{"compound": "AgCu3O2", "space_group": "I4132", "method": "r2SCAN+U", "calculated density [g/cm3]": 6.46, "E_compound − E_competing phases [meV/atom]": 77}